formula	space group	case	theory	remark	result
MnAu3(0001)	P63/mmc	11.7 Å slab	DFT-r2SCAN	not the ground state; doubtful	spin polarization around the Fermi energy -28.93 %
MgCu4Bi	F-43m	Mn substituting for Cu, 1 in 16	DFT-PBEsol	-	spin polarization around the Fermi energy -9.45 %; net μ_spin per cell 3.742 μ_B; largest atomic spin magnetic moment 3.504 μ_B
CaPd7	Fm-3m	Co substitutional on Pd (next to 12 Pd), 1-in-28 replacement	DFT-HSE06	doubtful	spin polarization around the Fermi energy -46.41 %; net μ_spin per cell 8.823 μ_B
Co2Ge(100)	Pnma	4.9 Å slab	DFT-PBEsol	doubtful	spin polarization around the Fermi energy -56.89 %
Ti4MnAu3	P4/mmm	-	DFT-HSE06	doubtful: the cells may be in different spin or electronic states, so their differences needn't come from the stated change	spin polarization around the Fermi energy -8.35 %; largest atomic spin magnetic moment 0.826 μ_B
MnPt2Sn4(10-11)	R-3m	11.1 Å slab	DFT (LDA)	doubtful	spin polarization around the Fermi energy -22.22 %
orthorhombic CrB(100)	-	7.2 Å slab	DFT-PBEsol	-	spin polarization around the Fermi energy -7.49 %; largest atomic spin magnetic moment 0.741 μ_B
Cr4AuGaC2	P-6m2	neutral Ga-on-Cr antisite (site 1 of 2), supercell of 32 atoms	DFT-r2SCAN	doubtful	spin polarization around the Fermi energy 34.30 %; net μ_spin per cell 10.99 μ_B; largest atomic spin magnetic moment 2.087 μ_B
FePt2(001)	I41/amd	11.5 Å slab	DFT-PBEsol	doubtful	spin polarization around the Fermi energy -30.47 %
MgMnZn6(010)	Amm2	4.1 Å slab	DFT-HSE06	doubtful	spin polarization around the Fermi energy 2.29 %
DyAgSn	P63mc	-	BEEF-vdW	-	spin polarization around the Fermi energy -85.79 %; largest atomic spin magnetic moment 4.556 μ_B
body-centered cubic W	-	substitutional Gd, 1-in-32 replacement	DFT-PBEsol	-	spin polarization around the Fermi energy -3.10 %; net μ_spin per cell 6.891 μ_B; largest atomic spin magnetic moment 6.876 μ_B
MnRh6Al5(010)	Cmmm	6.3 Å slab	DFT-r2SCAN	doubtful	spin polarization around the Fermi energy 16.96 %
VAu8	I4/mmm	(001) surface, 4.0 Å film	HSE12s	not the ground state; doubtful	spin polarization around the Fermi energy -25.30 %
PrNiGe2(001)	Cmcm	4.2 Å slab	DFT-PBEsol	-	spin polarization around the Fermi energy 60.02 %; largest atomic spin magnetic moment 2.045 μ_B
Mg2MnPd3(10-10)	P-3m1	11.4 Å slab	DFT-PBEsol	not the ground state; doubtful	spin polarization around the Fermi energy -16.63 %